- CuReF6 (Cc, monoclinic): DFT-r2SCAN me* (DOS) 14 m_0, 300 K effective density of conduction-band states NC 1.4e+21 per cm³, energy separation to the next conduction band of the same spin 0.00 eV, spin splitting between the conduction band edges 1.72 eV, hole eff. mass 6.2 m_0, mdh* 5.4 m_0
- MnIBr (P21/c, monoclinic): r2SCAN+U+rVV10 average volume of manganese atoms by Bader partitioning 12.9 Å^3, average volume of iodine atoms by Bader partitioning 43.9 Å^3, average volume of bromine atoms by Bader partitioning 35.6 Å^3
- Ag6Zn12Al (R-3): DFT-r2SCAN silver 4d occupation number per atom 9.8, occupied Ag 4d band center relative to the Fermi level -5.75 eV, zinc 3d occupation number per atom 10, occupied Zn 3d band center relative to the Fermi level -7.97 eV, aluminum 3p occupation number per atom 3.4, occupied Al 3p band center relative to the Fermi level -4.28 eV
- Fr2HgCl4 (I4/mmm, tetragonal): r2SCAN+rVV10 electron mass m* in the basal (ab) plane 0.50 m_0, electron m* (∥ c) 0.99 m_0
- Ca3Zn2In3 (Cmcm, orthorhombic): DFT-r2SCAN electronic density of states at the Fermi level N(EF) 0.54 per eV per atom
- BaAu4Sn12 (Im-3): DFT-r2SCAN small-sphere absorption in water over the 400–700 nm range 11 μm²/μm³, small-sphere absorption in water over the 700–1350 nm range 2.8 μm²/μm³
- MgCoSb (R-3m, rhombohedral): DFT-r2SCAN elastic constant C11 153 GPa, elastic constant C12 60.3 GPa, elastic constant C13 26.0 GPa, elastic constant C33 171 GPa, elastic constant C44 60.5 GPa, elastic constant C14 4.1 GPa
- ZrNbP (Pnma, orthorhombic): DFT-r2SCAN mean ε2 over 800–2500 nm (interband only, no Drude term) 36